Computed values

[r2SCAN+SOC] niobium monosulfide [P3m1, No. 156], Re(Nb), 1 in 18 (remark: doubtful: it includes the strain energy of another functional's geometry): substitution energy = 3.15 eV
[SevenNet-l3i5 (machine-learned potential)] Rb3MgH5 [I4/mcm], Na substituting for Rb (8-fold site), 1 in 12: substitution energy = 0.30 eV